Calculated properties

| compound | space group | system | functional | remark | result |
|---|---|---|---|---|---|
| near-interface V_Al, Si3N4 on the polar faces of Al0.25Ga0.75N | - | distance into Al0.25Ga0.75N from interface 1 of 5.8 Å, interface 1 being the metal-polar (0001) face of Al0.25Ga0.75N against Si3N4, neighbours 4 N | DFT-HSE06 | one site in one model; this method missed its lab check | vertical level above valence band of Al0.25Ga0.75N (charge -1 to -2) 2.55 eV; relaxation energy after the vertical transition (charge -1 to -2) 0.68 eV; vertical level above valence band of Al0.25Ga0.75N (charge -2 to -1) 1.24 eV; relaxation energy after the vertical transition (charge -2 to -1) 0.64 eV; mass-weighted displacement ΔQ between the charge states (-1/-2) 2.1 amu^½ Å |
| platinum dialuminide | Fm-3m, no. 225 | freestanding [110]-oriented nanowire, 0.46 nm in diameter,, 4 atoms per unit cell, composition Al3Pt | PBEsol + non-self-consistent spin-orbit coupling on rescaled r2SCAN geometries | - | density of states at the Fermi level 1.01 states/(eV atom) |